Calculated properties

Calculations on TiW4 (space group R-3m) with PET-OMat-S (machine-learned potential) yield a bulk elastic modulus of 252 GPa.